## LiTcN2 (space group P63/mmc)
r²SCAN results
ΔHf: -0.59 eV per atom

## K2Pt2In (space group C2/m)
r²SCAN results
ΔHf: -0.27 eV per atom

## RbKGa2H4 (space group Amm2)
r²SCAN results
ΔHf: -0.30 eV per atom

## Zn2SnSe4 (space group I-4)
HSE06 results
ΔHf: -0.65 eV per atom